Computed values

r²SCAN predicts that LiCdBO₃ (space group P1̄, triclinic) has a lowest Γ-point phonon frequency excluding acoustic modes (imaginary reported as negative) of 72.11 1/cm, a ⟨ε∞⟩ of 3.118 and an orientationally averaged refractive index in the long-wavelength limit of 1.766. HSE06 gives Hf₃Zn₂In (space group P4/mmm, tetragonal) (+0.5% uniaxial strain along [001]) an average volume per atom of 19.3 A^3/atom. revTPSS predicts that RbBrF₂ (space group P6₃/mmc, hexagonal) (-2% biaxial strain in the (0001) plane) has an average volume per atom of 27.6 A^3/atom. HSE06 predicts that Na2Fe2OSe2 (space group I4/mmm) (remark: doubtful) has a calculated energy gap of 1.67 eV. r²SCAN predicts that Sc₂Se₃ (space group C2/c, monoclinic) (on the lattice of Sc2S3) has a mean NN distance of 2.599 Å and a mean distance d_avg of the 4 nearest atoms from the Se site of 2.618 Å. PBEsol predicts that La₂Zn₂PSbO₂ (space group P4mm, tetragonal) (+1.5% uniaxial strain along [100]) (remark: without LO-TO splitting) has a maximum zone-center phonon frequency (no LO-TO splitting) of 412 1/cm. MACE-MPA-0 (machine-learned potential) predicts that Rb₂CaClI₃ (space group Immm, orthorhombic) has a θD from elastic constants of 124.8 K. MACE-MPA-0 (machine-learned potential) predicts that CaFe₂Al₃ (space group P4/mmm, tetragonal) (+3.38% shear strain between [110] and [001]) (remark: without LO-TO splitting) has a maximum zone-center phonon frequency (no LO-TO splitting) of 285 1/cm. PBEsol predicts that ordered Hf₀.₅Zr₁.₅Pd (space group P4mm, tetragonal) (remark: without LO-TO splitting) has a maximum zone-center phonon frequency (no LO-TO splitting) of 223 1/cm. HISS gives ZrWSi (space group Pnma, orthorhombic) a calculated energy gap of 0.00 eV. r²SCAN gives LuFCl2 (space group C2/c) (at 16 GPa) a length of lattice vector a of 8.414 Å, a b lattice parameter of 5.207 Å, a c-axis length of 6.504 Å, a crystal density of 6.680 g/cm^3, a mean NN distance of 2.332 Å and a minimum distance from Cl to its nearest neighbors of 2.593 Å. WC gives chalcopyrite ZnSiP₂ (space group I4̄2d, tetragonal) a formation energy per atom of -0.32 eV per atom. Experimentally, it has a formation enthalpy of -123.9 kJ/mol. SevenNet-0 (machine-learned potential) predicts that Ag₃PS₄ (space group I4̄2m, tetragonal) has an incompressibility of 49 GPa. r²SCAN predicts that CaFeBiHfO₆ (space group R3, rhombohedral) (remark: not the ground state) has an average volume per atom of 13.3 A^3/atom. PBEsol gives AlB4N5 (space group R3m) (at 20 GPa) a lowest Γ-point phonon frequency excluding acoustic modes (imaginary reported as negative) of 166.1 1/cm, a directionally averaged lattice thermal conductivity κL at 300 K of 278.9 W/m·K, a lattice thermal conductivity κ⊥ (normal to c) at 300 K of 369.8 W/m·K and an orientation-averaged phonon thermal conductivity at 300 K for isotopically pure material of 347.8 W/m·K. HSE06 gives MgMnCr4Se8 (space group F-43m) an average volume per atom of 21.9 A^3/atom. HSE06 predicts that ZrNiCuSi₂ (space group I4̄m2, tetragonal) has a second-order elastic constant C33 of 285.3 GPa, a second-order elastic constant C44 of 112.0 GPa, a νH of 0.264, a longitudinal wave velocity of the polycrystalline aggregate of 6.771 km/s, an isotropic aggregate VS of 3.836 km/s and a θD from elastic constants of 528.7 K. LDA gives CaNiSe₂ (space group Cmcm, orthorhombic) (remark: doubtful: it includes the strain energy of another functional's geometry) a formation energy per atom of -0.99 eV per atom. r2SCAN+SOC gives CaMgNb2B8 (space group Immm) an average volume per atom of 10.0 A^3/atom. PBEsol predicts that Ti₂PtPd (space group Cmmm, orthorhombic) has a lowest Γ-point phonon frequency excluding acoustic modes (imaginary reported as negative) of 103.4 1/cm. optB86b-vdW predicts that BaPdCdGa (space group R3m, rhombohedral) (+2% uniaxial strain along [0001], other dimensions held) has a mean density of states in a window of roughly ±0.2 eV centred on EF of 0.644 states/eV per atom and an average band velocity magnitude at EF of 4.658 10⁵ m/s. PBEsol predicts that ZrPd₂Ag (space group I4/mmm, tetragonal) has a calculated energy gap of 0.00 eV. PBEsol gives AuSnSb₂ (space group Cmmm, orthorhombic) (at 2 GPa) an average volume per atom of 24.6 A^3/atom. HSE06 gives TiTaWAl (space group P4mm, tetragonal) a mean density of states in a window of roughly ±0.2 eV centred on EF of 0.394 states/eV per atom and an average band velocity magnitude at EF of 3.544 10⁵ m/s. PBEsol predicts that ordered In₀.₂Ga₀.₈Bi (space group I4̄m2, tetragonal) has a calculated energy gap of 0.00 eV. MACE-MPA-0 (machine-learned potential) predicts that AgGaGeO₄ (space group I4̄, tetragonal) has a lowest Γ-point phonon frequency excluding acoustic modes (imaginary reported as negative) of 51.15 1/cm. GW (G0W0 from r2SCAN) predicts that Hf3S2Se3Te (space group Cm) has a calculated energy gap of 0.78 eV. MN15-L gives KAgH3 (space group I4/mmm) a hole effective mass mh* harmonically averaged over directions of 0.306 m₀. LDA predicts that VFe₂ (space group I4/mmm, tetragonal) (remark: doubtful) has a formation energy per atom of -0.13 eV per atom. mBEEF gives Ba₂ZrSnO₆ (space group I4/m, tetragonal) an average volume per atom of 14.5 A^3/atom. MACE-MPA-0 (machine-learned potential) predicts that TiNi₅ (space group Cmmm, orthorhombic) has a formation energy per atom of -0.31 eV per atom. CAM-B3LYP+SOC predicts that ordered Cd₀.₆Hg₀.₄Se (space group R3m, rhombohedral) has a calculated energy gap of 2.74 eV.